DFT results

When the (113) face of Bi₄La₂Zn (space group No. 115) is calculated with r²SCAN+rVV10, the surface energy per unit area is 0.85 J/m^2. When the (02-27) surface of Y4Mg3O9 (space group R32) is calculated with r²SCAN, the surface energy per unit area is 1.13 J/m^2. When the (130) face of Fe₄Si₂Zr (space group No. 58) is calculated with r²SCAN, the surface energy per unit area is 2.16 J/m^2. We ran r²SCAN on the (001) surface of Sc2MgGa2 (space group P4/mbm) and found that its surface energy per unit area is 1.51 J/m^2.